Simulation summary

According to dielectric-dependent PBE0, amorphous Si0.6Zr0.4O1.45N0.36 on GaN (remark: a learned potential made the glass) has a theoretical insulator gap of 5.886 eV.
According to r2SCAN+rVV10 with HSE06 band edges, cubic LuMg(111) on top of hexagonal perovskite Ba$_5$Ta$_4$O$_{15}$(0001) (remark: this method failed a lab check: a barrier's change between two metals on one substrate) has an electron barrier of 0.52 eV and a hole barrier of 3.83 eV.
At the r2SCAN with HSE06 band edges level, VIr on c-BN(001) (remark: this method failed its lab check) shows an electron barrier of 3.84 eV and a hole barrier of 1.94 eV.
At the r2SCAN+rVV10 with HSE06 band edges level, single-layer WSe$_2$ on a W(110) electrode (remark: this method failed a lab check: a barrier's change between two contacts, against spectra) shows an electron barrier of 0.742 eV and a hole barrier of 1.008 eV.
At the r2SCAN+rVV10 level, a film of hexagonal Ta$_4$AlC$_3$(0001) on orthorhombic LaOS(110) (remark: this method failed a lab check: work of separation) shows a work of separation of 1.73 J/m².
At the r2SCAN+rVV10 level, a film of tetragonal TeO$_2$(101) on fcc Au(100) (remark: an idealized interface; this method failed its lab check) shows an inverse interface capacitance with frozen ions of -0.2 m²/F and an added equivalent oxide thickness with frozen ions of -0.1 Å.
At the r2SCAN+rVV10 level, a film of L12 HfIr$_3$(110) on tetragonal PbTiO$_3$(100) (remark: this method failed a lab check: work of separation) shows a work of separation of 2.05 J/m².
At the r2SCAN+rVV10 with HSE06 band edges level, I41/amd TiO2(101) on P-3m1 MgCl2(0001) shows a valence offset (film less substrate) of 0.57 eV and a conduction offset (film less substrate) of -2.84 eV.
According to r2SCAN meta-GGA, Lu5Si3 on Si(111) has an interface energy of 0.76 J/m².
At the r2SCAN with hybrid band edges level, the interface between a-Mg$_{0.5}$Si$_{0.5}$O$_{0.91}$N$_{0.39}$ and 4H-SiC (remark: a learned potential made the glass) shows a hole barrier of 1.108 eV.
At the r2SCAN+rVV10 with HSE06 band edges level, trigonal La$_2$O$_2$Se(0001)/hexagonal InN(0001)A shows a valence offset (film less substrate) of 0.36 eV and a conduction offset (film less substrate) of 2.94 eV.
At the r2SCAN+rVV10 level, a film of fcc Cu(110) on cubic InAs(110) (remark: this method failed a lab check: work of separation) shows a work of separation of 1.93 J/m².
According to r2SCAN+rVV10 with HSE06 band edges, P-31m Ta2N(0001) on P21/c La2Si2O7(001) (remark: this method failed a lab check: a barrier's change between two metals on one substrate) has an electron barrier of 2.52 eV and a hole barrier of 4.42 eV.
At the r2SCAN meta-GGA level, Y$_3$Si$_5$/Si(111), with Ir segregation shows an interface energy of -0.12 J/m².
According to r2SCAN meta-GGA, Pt3Sn on AlGaN2(0001) has an interface energy of 1.11 J/m².
According to r2SCAN+rVV10, a film of orthorhombic Bi$_2$TeO$_6$(110) on hexagonal BeO(10$\bar{1}$0) has a work of separation of 1.55 J/m², a shortest distance across of 1.61 Å and an interface dipole of -0.09 eV.
According to r2SCAN+rVV10, a film of cubic YZn(100) on tetragonal Sr$_4$As$_2$O(001) (remark: this method failed a lab check: work of separation) has a work of separation of 1.17 J/m².
At the r2SCAN+rVV10 level, a film of orthorhombic Sr$_3$Sn$_2$O$_7$(100) on tetragonal BaSrTi$_2$O$_6$(110) [perovskite (100)] shows a work of separation of 3.00 J/m², a shortest distance across of 1.94 Å and an interface dipole of -2.70 eV.
At the r2SCAN+rVV10 level, a film of fcc Ni(100) on tetragonal SnO(001) shows a shortest distance across of 2.51 Å and an interface dipole of 1.12 eV.
At the r2SCAN+rVV10 level, Tl(0001) on a MgTiO$_3$(10$\bar{1}$4) (ilmenite structure) substrate (remark: this method failed a lab check: a work of adhesion's change between two substrates) shows a work of separation of 0.47 J/m², a work of adhesion (at most twice the metal's surface energy) of 0.47 J/m² and a contact angle of 90 degrees.
At the r2SCAN+rVV10 with HSE06 band edges level, single-layer GeSe on a Ni(111) electrode (remark: the sheet didn't stay whole; this method failed a lab check: a barrier's change between two contacts, against spectra) shows an electron barrier of 0.914 eV and a hole barrier of 0.956 eV.
According to r2SCAN+rVV10, a film of cubic ZrO$_2$(111) (distorted by relaxation) on hexagonal WN(0001) (remark: this method missed its lab check) has an electronic permittivity of the film along the normal of 5.19.
At the r2SCAN meta-GGA level, Mg/F-terminated diamond(100) shows an interface energy of -3.20 J/m².
According to HSE06 hybrid DFT, Bi_Si substitutional impurity at the MoSi$_2$(001)∥Si(110) interface (2D concentration of 1.59×10¹⁴ atoms per cm²) (remark: an idealized interface; the same calculation in r2SCAN failed its lab check) has a shift of the electron barrier (doped less clean) of -0.26 eV.
According to r2SCAN+rVV10, Cmcm TiSi2(001) on P63/mmc MoSe2(0001) has a shortest distance across of 2.70 Å and an interface dipole of 0.15 eV.
At the r2SCAN+rVV10 level, single-layer GaS on a ZrN(100) electrode (remark: the sheet didn't stay whole) shows a unrelaxed work of separation of 1.754 J/m², a spacing of 2.76 Å, a work function of the contact of 2.150 eV and a change of vacuum level on adding the sheet of 1.990 eV.
At the r2SCAN+rVV10 with HSE06 band edges level, body-centered tetragonal In(101) on top of tetragonal LaCuOSe(100) (remark: this method failed a lab check: a barrier's change between two metals on one substrate) shows an electron barrier of 1.50 eV and a hole barrier of 1.13 eV.
At the r2SCAN+rVV10 level, a film of tetragonal Ti$_5$Si$_4$(001) on tetragonal CdZnTe$_2$(100) [zincblende (110)] shows a shortest distance across of 2.36 Å and an interface dipole of -0.92 eV.
At the r2SCAN+rVV10 level, a film of hexagonal Cr$_2$AlC(0001) on cubic TiW(111) [bcc (111)] shows a work of separation of 4.64 J/m², a shortest distance across of 2.47 Å and a contact potential of 1.15 eV.
According to r2SCAN+rVV10, a film of orthorhombic RuP$_2$(010) on cubic BaTe(100) has a work of separation of 0.76 J/m², a shortest distance across of 3.05 Å and an interface dipole of 1.46 eV.
At the r2SCAN+rVV10 level, Pd(111) on a BN(0001) (layered boron nitride structure) substrate shows a spacing of 2.92 Å.
According to HSE06+SOC, ZnS0.3125Se0.6875/Cd0.125Mg0.875S on Zn0.625Cd0.375S(001) has an electron barrier from the first layer into the second of 0.240 eV, a hole barrier from the first layer into the second of 1.246 eV, a theoretical first layer's gap of 2.557 eV and a theoretical second layer's gap of 4.043 eV.